Task: estimate the r2SCAN+rVV10 result for uranium nitride in R3̄m.
Answer: bulk modulus K 197 GPa
When UN (Fm-3m) is measured, the bulk modulus is 203 GPa.

Task: estimate the r2SCAN meta-GGA result for Cu₂CdGeO₄ in C2/c.
Answer: bulk modulus K 149 GPa